According to GGA-PBE, ScInAlN3 (P3m1) has an electron effective mass of 0.53 m_0.
According to r²SCAN, InGa5P3As3 (No. 157) has an electron effective mass of 0.13 m_0.